When wurtzite Al0.67Sc0.33N with Be on 4.17% of the cation sites and O on 4.17% of the anion sites (stress-free, Al30Sc16Be2N46O2 SQS supercell, one configuration, monodomain) is calculated with PBEsol (remark: not checked against measurements), the piezoelectric constant e33 is 2.81 C/m², the piezoelectric constant e31 is -0.67 C/m², the piezoelectric constant e15 is -0.22 C/m² and the piezoelectric constant e31,f of a clamped film is -2.63 C/m².

When the gas-phase dissociative electron attachment e⁻ + GaMe2(SiCl3) → GaMe(SiCl3)⁻ + CH3 is calculated with r2SCAN-D4//ωB97X-D3(BJ) (remark: not checked against measurements), the thermochemical threshold energy at 0 K is 0.74 eV.

When a titanium–vacancy defect pair (Ti_Ga–V_Ga) in zinc-blende gallium(III) phosphide (minimum-energy geometry along the jump path) is calculated with r2SCAN (remark: not checked against measurements), the relaxation volume (charge -2, Fermi level at the valence band top) is -6.7 Å³ and the relaxation volume (charge -2, Fermi level at the conduction band bottom) is -0.6 Å³.

When an aluminum dopant on a silicon site in hafnium orthosilicate (HfSiO4) (I4_1/amd) (M_tot = 1 μ_B at q = 0, M_tot = 0 μ_B at q = -1) is calculated with DD-r2SCAN (remark: the same atoms are lower as another defect; the carrier changes its orbital on the way; from an extrapolated curve; such barriers missed their lab check, and real ones can be far lower), the classical capture barrier from the configuration-coordinate curves (hole capture at charge -1) is 0.00 eV.

When an O atom (bonded to 1 In and 3 Zn at 1.91 to 2.25 Å) in a-InGaZnO4 at a low density of 5.24 g/cm³ (pristine, quenched model 2) is calculated with r2SCAN with semicore states (remark: such values missed their lab check; a learned potential made the glass), the quadrupole coupling C_Q of ¹⁷O is 2.10 MHz.

We ran rev-vdW-DF2 on *CH3O → *CH3 + *O on RuAl(100) (Al-terminated) and found that its C-O distance in the transition state (breaking bond) is 2.23 Å, its magnitude of the transition state's imaginary frequency (rigid slab) is 366 cm-1, its net Bader charge on the adsorbate in the transition state is -1.53 e and its zero-point correction to the forward barrier is -0.15 eV.

When a phosphorus dopant on a lead site in macedonite (PTO) is calculated with r2SCAN, the distance from the P atom to its nearest neighbour, O (charge +3) is 1.45 Å, the displacement of the P atom from the lattice site (charge +3) is 1.02 Å, the distance from the P atom to its nearest neighbour, O (charge +1) is 1.66 Å, the displacement of the P atom from the lattice site (charge +1) is 0.89 Å, the distance from the P atom to its nearest neighbour, O (charge 0) is 1.66 Å and the displacement of the P atom from the lattice site (charge 0) is 0.89 Å.

We ran HSE06-D3//r2SCAN+rVV10 on TiCl4 on a GaN(10-10) slab terminated by one NH2 per top Ga atom and one H per top N atom (associative (non-dissociative) adsorption at 1.01 nm⁻²) (remark: not checked against measurements) and found that its adsorption energy (negative if bound) is -2.11 eV.

When brookite TiO2 with 4 In for Ti and 2 O vacancies in 8 formula units (most stable configuration found, fully relaxed cell, P1 symmetry) is calculated with r2SCAN+rVV10 (remark: not checked against measurements; the brookite cell is probably only metastable; the brookite cell is partly reconstructed; the brookite cell's phonons weren't tested), the shortest lattice constant is 5.181 Å, the middle lattice constant is 5.322 Å, the longest lattice constant is 10.430 Å, the volume per formula unit is 35.40 Å³ and the largest displacement from an ideal site is 1.35 Å.

When an O atom (bonded to 3 In and 1 Ga; to 2 In and 1 Ga without the defect; 2.71 Å from the defect) at interstitial H (charge -1; as H on metal; nearest metals In at 1.9 Å, In at 2.0 Å, Ga at 2.8 Å, Ga at 3.0 Å and In at 3.3 Å) in In-Ga-Zn oxide (amorphous, 2:2:1 metal atomic ratio) is calculated with r2SCAN (remark: not checked against measurements; a learned potential made the glass; usually not the lowest form at this charge; without the cell's charged background, about 0.2 eV higher per unit of positive charge; with the core hole its sign may differ), the initial-state O 1s binding-energy shift (relative to its element's mean in the defect-free film) is 0.03 eV and the initial-state O 1s binding-energy shift (relative to the same atom without the defect) is -0.03 eV.

We ran LAK on r2SCAN geometries on an O atom (bonded to 3 In and 1 Zn; 3.62 Å from the defect) at an O vacancy holding two H (charge +2; as one H on metal and a hydroxyl; the missing O was bonded to 3 In and 1 Zn; nearest metals Zn at 1.9 Å, In at 2.1 Å, In at 2.2 Å, In at 2.4 Å and In at 3.6 Å) in amorphous In-Ga-Zn oxide (In:Ga:Zn = 4:1:1) (remark: such values missed their lab check; a learned potential made the glass) and found that its quadrupole coupling C_Q of ¹⁷O is -2.55 MHz.

We ran B3LYP-D4/C-PCM on the second transition state in the aqueous cleavage of the Si-O bond of Si(OSiH3)2(SiH3)-OSiH3 (a cluster model of silicon's native oxide) by F⁻ (3 further explicit waters, etchant at 1 mol/L, associative path; at this point: Si-O breaks) and found that its Si-O distance (bond to the leaving group) is 2.500 Å and its magnitude of the imaginary frequency is 63 cm-1.

We ran B3LYP-D4/C-PCM with no outer waters on aqueous-phase [Zn(C2H4NO2)(H2O)4]+ (octahedral, singlet, ligand bound by 1 O on N and 1 carbonyl O, protonated at amide N; ligand, in any protonation state: acetohydroxamate) and found that its bond length from Zn to the ligand's O on N is 2.039 Å, its bond length from Zn to the ligand's carbonyl O is 2.094 Å, its shortest bond length from Zn to water is 2.134 Å and its longest bond length from Zn to water is 2.199 Å.

When the reaction SiMe3(NMe2) → SiMe3* + NMe2* (dissociative adsorption) on clean Au(111) (slab model with a 1.16 nm² lateral cell) is calculated with r2SCAN+rVV10 (remark: not checked against measurements), the adsorption energy before reaction (negative if bound) is -1.00 eV and the reaction energy (from the separated reactants to the product, at the best site found) is 0.11 eV.

We ran r2SCAN+rVV10 on r2SCAN geometries on cleavage along a (10-10) plane doped with P at N sites in aluminum nitride (AlN) (P6_3mc) (wurtzite, 1.62 P atoms/nm² (1 per 4 primitive surface cells), charge-neutral supercell, cleaved across an interlayer spacing of 1.79 Å, both faces terminated by Al and N) (remark: not checked against measurements; may depend on the slab's thickness) and found that its change in the relaxed work of separation per P atom (its segregation energy from the crystal to the new surface, negative if it embrittles) is -2.99 eV, its relative change in the relaxed work of separation (from the pure crystal's) is -14.8 % and its relaxed work of separation (both faces together) is 4.46 J/m².

When the gas-phase reaction Mo(NMe2)6 + NH3 → Mo(NH2)(NMe2)5 + HNMe2 is calculated with ωB97M-V//PBE0-D3(BJ) (remark: not checked against measurements), the reaction enthalpy at 298 K is 16.2 kJ/mol, the Gibbs energy of reaction at 298 K and 1 bar is 1 kJ/mol, the Gibbs energy of reaction at 500 K and 1 bar is -9 kJ/mol and the Gibbs energy of reaction at 700 K and 1 bar is -19 kJ/mol.

We ran harmonic transition-state theory on r2SCAN+rVV10//rev-vdW-DF2 on the reaction CH2CH* → CH2* + CH* on Ni(111) (remark: the same calculation in rev-vdW-DF2 missed its lab check on barriers) and found that its log10 of the forward rate constant in s⁻¹ (200 °C) is 4.3, its log10 of the forward rate constant in s⁻¹ (300 °C) is 5.8, its log10 of the forward rate constant in s⁻¹ (400 °C) is 6.9 and its log10 of the backward rate constant in s⁻¹ (300 °C, per site at unit coverages) is 6.5.

We ran RPBE on r2SCAN geometries on an extra Ge atom in amorphous Ta2N (relaxed from the largest voids, mean over sites) (remark: not checked against measurements; a learned potential made the glass; the glass settled further at some sites) and found that its solution energy (against bulk Ge) is -0.21 eV.

When Ni in place of one Si atom 3.1 Å below the Ni-terminated δ-Ni2Si(100) surface (axis convention b < a < c) is calculated with rev-vdW-DF2 (remark: this method missed its lab check on pure metals), the segregation energy (from the like site 3.5 Å deep, negative if this site is favored) is 0.28 eV.

We ran transition-state theory on PBE0-D3(BJ) on the gas-phase reaction Ta(NEt)(OtBu)3 → Ta(NEt)(OH)(OtBu)2 + Me2C=CH2 (remark: not checked against measurements) and found that its log10 of the high-pressure rate constant in s⁻¹ (200 °C) is -11.8, its log10 of the high-pressure rate constant in s⁻¹ (300 °C) is -7.3 and its log10 of the high-pressure rate constant in s⁻¹ (400 °C) is -4.1.

We ran PBEsol on the Cu/Ti/Cu sandwich with fcc (111) leads and a 4-plane hcp Ti(0001) spacer (bottom/middle/top, surface cell ratio 4:3:4, ε_max = 0.4%, in-plane rotation of close-packed rows between adjacent crystals 30° (lower interface), 30° (upper interface), twin-related leads) (remark: the same calculation in r2SCAN missed its lab check; an idealized interface) and found that its work of adhesion (between the Ti and the upper Cu) is 3.64 J/m².

When the formation of Al(CH3)2 and OH from AlH(CH3)2 and a free O atom via gas-phase abstraction is calculated with ωB97M-V//ωB97X-D3(BJ), the reaction enthalpy at 298 K is -66.3 kJ/mol, the Gibbs energy of reaction at 100 °C and 1 bar is -72.5 kJ/mol, the Gibbs energy of reaction at 200 °C and 1 bar is -74.3 kJ/mol, the Gibbs energy of reaction at 300 °C and 1 bar is -76.0 kJ/mol and the Gibbs energy of reaction at 400 °C and 1 bar is -77.6 kJ/mol.

We ran CCSD(T)//PBE0-D3(BJ) on the gas-phase reaction Ge(NMe2)2 → Ge(NMe2) + NMe2 (remark: not checked against measurements) and found that its bond dissociation enthalpy at 298 K is 287.0 kJ/mol.

When oxygen-deficient m-Hf0.5Zr0.5O2, S.G. P21/c, 3.12% of the oxygen sublattice vacant without charge compensation (lattice-matched to the polar phase's (001) plane under 0% biaxial strain, own minimum-energy orientation, cation disorder from a single Hf16Zr16O62 SQS) is calculated with PBEsol (remark: not checked against measurements), the mean static permittivity (at fixed strain) is 19.8, the static permittivity normal to the film (at fixed strain, with its long axis along the film's normal and its twofold axis in the film's plane) is 16.4, the mean optical permittivity is 5.68, the lowest principal static permittivity (at fixed strain) is 16.2, the middle principal static permittivity (at fixed strain) is 20.8 and the highest principal static permittivity (at fixed strain) is 22.4.